{"compound": "gas-phase reaction Hf(vinyl)(NMe2)3 → HfH(NMe2)3 + C2H2", "method": "r2SCAN-D4//PBE0-D3(BJ)", "remark": "not checked against measurements; the saddle lies below the separated products", "activation enthalpy at 298 K (one step) [kJ/mol]": 191.3}
{"compound": "surface reaction SiHOCH₃_ads → CH₃O_ads + SiH_ads on TaSi₂(101̄2), Si termination", "method": "rev-vdW-DF2", "remark": "this method missed its lab check; the surface itself rearranges", "activation barrier from the adsorbed reactant [eV]": 0.17}
{"compound": "amorphous InZnO_x (In/Zn = 2/1)", "system": "O atom (bonded to 4 In; 3.63 Å from the defect) at an O vacancy holding one H (charge -1; as H on metal; the missing O was bonded to 3 In and 1 Zn; nearest metals Zn at 1.8 Å, In at 1.8 Å, In at 2.2 Å, Zn at 2.9 Å and In at 3.2 Å)", "method": "r²SCAN", "remark": "not checked against measurements; a learned potential made the glass; it may ionize in a larger cell; metals trap two of the electrons, and in HSE06 such forms are almost never as stable as charge +1; without the cell's charged background, about 0.2 eV higher per unit of positive charge; with the core hole its sign may differ", "initial-state O 1s binding-energy shift (relative to its element's mean in the defect-free film) [eV]": 0.12, "initial-state O 1s binding-energy shift (relative to the same atom without the defect) [eV]": -0.12}
{"compound": "gas-phase reaction GaCl2(OH) → GaCl2 + OH", "method": "a collision-limit estimate on ωB97M(2)//PBE0-D3(BJ)", "remark": "not checked against measurements", "log10 of an upper bound on the high-pressure rate constant in s⁻¹ (200 °C)": -28.6, "log10 of an upper bound on the high-pressure rate constant in s⁻¹ (300 °C)": -20.5, "log10 of an upper bound on the high-pressure rate constant in s⁻¹ (400 °C)": -14.9}
{"compound": "CaCu₂Ge₂", "space_group": "I4/mmm, #139", "method": "PBEsol + Boltzmann transport", "remark": "the same calculation in r2SCAN missed its lab check", "phonon-limited resistivity at 373 K (along a) [μΩ cm]": 15.6, "phonon-limited resistivity at 373 K (along c) [μΩ cm]": 8.87, "phonon-limited resistivity at 373 K (averaged over directions) [μΩ cm]": 12.4}
{"compound": "third intermediate in the aqueous cleavage of the B-N bond of B(NH2)(OH)-NHB(NH2)2 (a cluster model of boron nitride) by acid hydrolysis with H3O⁺", "system": "3 further explicit waters, etchant at 1 mol/L, associative path; at this point: adduct", "method": "B3LYP-D4/C-PCM", "B-N distance (bond to the leaving group) [Å]": 1.608}
{"compound": "monoclinic HfO2", "space_group": "P21/c", "system": "C on O's site next to interstitial H, on the O site with 3 Hf neighbours at a mean 2.08 Å, net spin 1 μB at charge +2 and 0 μB at charge +1", "method": "DD-r2SCAN", "remark": "it has rearranged away from the named sites; one charge is never the lowest (negative U); the host also self-traps holes; such values missed their lab check", "vertical emission energy if radiative (hole capture at charge +1) [eV]": 1.75, "vertical photoionization energy (hole release from charge +2) [eV]": 4.12}
{"compound": "intermediate species in the vapor-phase ligand exchange of MoBr₄ with BH₃ producing MoHBr₃ and BH₂Br", "system": "multiplicity = 3, bonds present: both old and new", "method": "PBE0-D3(BJ)//ωB97X-D3(BJ) (ωB97X-V for some structures)", "remark": "not checked against measurements", "enthalpy at 298 K relative to the separated reactants [kJ/mol]": -87.1}
{"compound": "bare Si(100), with buckled dimers (p(2×2)) versus amorphous Al2O3 with 7.2 OH per nm²", "system": "initial uptake of methylsilane with no inhibitor, precursor at 10 Pa", "method": "transition-state theory on r2SCAN+rVV10 (no better than guessing on published processes)", "remark": "this method missed its lab check on sticking probabilities; first steps on ideal surfaces, not a film's selectivity; one patch of a glass that a learned potential made; the slab has a lower form; this approach missed its lab check on selectivity; uptake on Al2O3 may be too high; uptake on bare Si may be too low", "log10 of the uptake rate on bare Si over that on Al2O3 (400 °C)": 4.9, "log10 of the uptake rate on bare Si over that on Al2O3 (500 °C)": 4.4}
{"compound": "amorphous multicomponent oxide with In, Ga and Zn cations in a mole ratio of 4:1:1", "system": "O atom (bonded to 2 In and 1 Ga; 3.81 Å from the defect) at interstitial H (charge +1; as a hydroxyl; nearest metals In at 2.4 Å, In at 2.6 Å, In at 2.7 Å, Zn at 2.7 Å and In at 3.1 Å)", "method": "r²SCAN", "remark": "such values missed their lab check; a learned potential made the glass; the sign means little, as η is near 1", "quadrupole coupling C_Q of ¹⁷O [MHz]": -3.78, "field-gradient asymmetry η": 0.92}
{"compound": "hydrolytic Si–O cleavage facilitated by aqueous H₂PO₄⁻ in a Si(OH)₃-OSi(OH)₃ cluster representing SiO₂", "system": "extra explicit waters: 3, etchant: 1 M, mechanism: associative, path: alternative to the lowest found", "method": "ωB97M-V/SMD//B3LYP-D4", "remark": "this method missed its lab check", "Gibbs energy barrier at 25 °C (largest rise from the reactants or any minimum reached first) [kJ/mol]": 66.7}
{"compound": "polar orthorhombic (Pca21) Hf₀.₅Zr₀.₅O₂ with Eu on 18.8% of the cation sites and compensating vacancies on 4.69% of the O sites", "system": "zero pressure, one Hf₁₃Zr₁₃Eu₆O₆₁ SQS", "method": "r2SCAN+rVV10", "remark": "the polar phase is strongly distorted; a more distorted form of the stress-free polar phase is lower", "mean static permittivity (at fixed strain)": 26.2, "static permittivity along the long axis a (at fixed strain)": 21.3, "static permittivity along b (at fixed strain)": 24.8, "static permittivity along the polar axis c (at fixed strain)": 32.6}
{"compound": "amorphous In-Ga-Zn oxide (In:Ga:Zn = 5:1:3)", "system": "O atom (bonded to 1 In and 3 Zn; 3.68 Å from the defect) at interstitial H (charge +1; as a hydroxyl; nearest metals Zn at 2.4 Å, In at 2.5 Å, In at 2.8 Å, In at 3.0 Å and In at 3.1 Å)", "method": "HSE06 on r2SCAN geometries", "remark": "such values missed their lab check; a learned potential made the glass", "quadrupole coupling C_Q of ¹⁷O [MHz]": -2.13}
{"compound": "amorphous InGaO_x (In/Ga = 1/5)", "system": "O atom (bonded to 3 Ga; 3.28 Å from the defect) at interstitial H (charge -1; as a hydroxyl; nearest metals Ga at 2.6 Å, Ga at 2.6 Å, Ga at 2.7 Å, Ga at 2.8 Å and Ga at 2.8 Å)", "method": "r²SCAN", "remark": "not checked against measurements; a learned potential made the glass; metals trap two of the electrons, and in HSE06 such forms are almost never as stable as charge +1; includes a lasting rearrangement of the glass; without the cell's charged background, about 0.2 eV higher per unit of positive charge; with the core hole its sign may differ", "initial-state O 1s binding-energy shift (relative to its element's mean in the defect-free film) [eV]": -0.09, "initial-state O 1s binding-energy shift (relative to the same atom without the defect) [eV]": 0.01}
{"compound": "cubic CaF₂", "system": "H interstitial next to the H interstitial (Hᵢ–Hᵢ), global-minimum configuration found for each charge state", "method": "DD-r2SCAN", "remark": "the pair may not be bound; not checked against measurements", "lowest principal value of the elastic dipole (positive if it expands the crystal) (charge +2, Fermi level at the valence band top) [eV]": 4.4, "middle principal value of the elastic dipole (positive if it expands the crystal) (charge +2, Fermi level at the valence band top) [eV]": 6.2, "highest principal value of the elastic dipole (positive if it expands the crystal) (charge +2, Fermi level at the valence band top) [eV]": 17.4}
{"compound": "Ca₂Zn₃Sn₆", "space_group": "Cmcm, #63", "system": "r²SCAN geometry, c < a < b setting", "method": "r2SCAN + spin-orbit coupling", "mean Fermi velocity [×10⁵ m/s]": 5.74}
{"compound": "clean (0001) surface of ruthenium in comparison with amorphous TiO₂ bearing 4.1 OH per square nanometer", "system": "initial uptake of bis(2,4-dimethylpentadienyl)ruthenium with no inhibitor, under 10 Pa of precursor", "method": "transition-state theory on optB88-vdW//r2SCAN+rVV10 (no better than guessing on published processes)", "remark": "r2SCAN+rVV10 missed its lab check on sticking probabilities; first steps on ideal surfaces, not a film's selectivity; one patch of a glass that a learned potential made; this approach missed its lab check on selectivity; uptake on Ru(0001) may be too high", "log10 of the uptake rate on Ru(0001) over that on TiO2 (150 °C)": 0.6, "log10 of the uptake rate on Ru(0001) over that on TiO2 (250 °C)": 0.7, "log10 of the uptake rate on Ru(0001) over that on TiO2 (350 °C)": 0.5}
{"compound": "fcc Cu Σ3(111)[11̄0] symmetrical tilt grain boundary with B solute", "system": "solute coverage of one atom per 0.66 nm²", "method": "r²SCAN", "remark": "only its sign was checked against measurements", "Rice-Wang change in the work of separation per solute atom (negative if embrittling) (solute at its most stable site on either fracture surface) [eV]": -0.37, "change in the work of separation per area (solute at its most stable site on either fracture surface) [J/m²]": -0.09}
{"compound": "Ge", "system": "substitutional Au (AuGe), spin-polarized, total moment 1 μB at charge state 0 and 0 μB at charge state -1", "method": "DD-r2SCAN", "remark": "the spin is unsure; such values missed their lab check", "vertical emission energy if radiative (electron capture at charge 0) [eV]": 0.41, "vertical photoionization energy (electron release from charge -1) [eV]": 0.50, "vertical emission energy if radiative (hole capture at charge -1) [eV]": 0.20, "vertical photoionization energy (hole release from charge 0) [eV]": 0.29}
{"compound": "the 180° domain wall on (11-20) in wurtzite Al0.250In0.750N", "system": "the armchair inversion boundary, one random arrangement of 240 sites", "method": "r2SCAN+rVV10", "remark": "not checked against measurements", "wall energy [mJ/m²]": 281, "mean barrier for the wall to move one step, held flat [mJ/m²]": 269}
{"compound": "initially bare Al(110), after adsorbing 4.4 N per nm²", "system": "0.90 nm² cell", "method": "r2SCAN+rVV10", "remark": "a rebuilt layer, which a real surface needn't reach; from a provisional projection", "mean ICOHP of the intact back bonds to Al before the modification (surface Al bonded to 1 N of the added atoms) [eV]": -1.86, "mean ICOHP of the intact back bonds to Al after the modification (surface Al bonded to 1 N of the added atoms) [eV]": -1.56}
{"compound": "the aqueous cleavage of the Si-C bond of SiF3-CH2SiH3 (a cluster model of SiC or SiCO) by water", "system": "3 further explicit waters, in pure water, associative path", "method": "LC-ωPBE-D3(BJ)/SMD//B3LYP-D4", "remark": "this method missed its lab check; the change with temperature is unreliable", "log10 of the Eyring rate per bond in s⁻¹ (80 °C, in pure water)": -10.4, "log10 of the Eyring rate per bond in s⁻¹ (160 °C, in pure water)": -7.7}
{"compound": "H diffusion in bulk Rh", "method": "r²SCAN", "remark": "this method missed its lab check", "activation energy including any defect formation [eV]": 0.38}
{"compound": "gas-phase dissociative electron attachment e⁻ + MoMeCl4 → MoMeCl3⁻ + Cl", "method": "B2GP-PLYP-D3(BJ)//ωB97X-D3(BJ)", "remark": "not checked against measurements", "thermochemical threshold energy at 0 K [eV]": 0.00}